GW (G0W0 from PBE) predicts that ordered WSe1.5S0.5 in Cm, No. 8 (-1.5% biaxial strain parallel to (100)) has a theoretical minimum direct band gap of 1.598 eV.